With HSE06 hybrid DFT, we obtain for a (01-12)-oriented 51R-silicon carbide surface [No. 160] (terminated by C (out of Si3C3), with SiC (out of Si5C5), Si2C2 (out of Si3C3), half a layer of Si2C2 and Si2C2 beneath, from the bulk band edges) an electron affinity of 3.4 eV. As measured, SiC (phase not stated) has an electron affinity of 4 eV.
Calculations on a (11-20)-oriented surface of MnSe (manganese selenide) [No. 186] (MnSe-terminated, with MnSe beneath, from the bulk band edges) with r2SCAN meta-GGA yield an electron affinity of 3.6 eV.